Calculated properties

* TiWAl6 [C2/m]: r2SCAN shortest distance from Ti to its first shell of neighbours 2.681 Å, longest distance from Ti to its first shell of neighbours 2.846 Å
* SrTiO3 [Amm2], [100] axis strained uniaxially by -0.8%: PBEsol (remark: doubtful: the cell may not be fully relaxed) shortest distance from Ti to its first shell of neighbours 1.896 Å, longest distance from Ti to its first shell of neighbours 2.016 Å
* TiS3 [P21/m]: PBE+D3(BJ) shortest distance from Ti to its first shell of neighbours 2.451 Å, longest distance from Ti to its first shell of neighbours 2.610 Å
* Ti4Nb4C5 [Cm]: PBEsol shortest distance from Ti to its first shell of neighbours 2.095 Å, longest distance from Ti to its first shell of neighbours 2.139 Å
* TiW3 [P2/m]: LDA shortest distance from Ti to its first shell of neighbours 2.689 Å, longest distance from Ti to its first shell of neighbours 2.727 Å
* TiNbGe2Si2 [C2]: PBEsol shortest distance from Ti to its first shell of neighbours 2.597 Å, longest distance from Ti to its first shell of neighbours 3.285 Å
* TiVSi4 [P2/c]: r2SCAN shortest distance from Ti to its first shell of neighbours 2.533 Å, longest distance from Ti to its first shell of neighbours 2.743 Å
* ordered Hf0.25Ti0.75O2 [Cm]: PBEsol shortest distance from Ti to its first shell of neighbours 1.741 Å, longest distance from Ti to its first shell of neighbours 2.139 Å
* Ti2NbN3 [C2/m]: PBEsol shortest distance from Ti to its first shell of neighbours 2.094 Å, longest distance from Ti to its first shell of neighbours 2.131 Å
* TiSi3O8 [C2/m]: PBE shortest distance from Ti to its first shell of neighbours 1.921 Å, longest distance from Ti to its first shell of neighbours 1.984 Å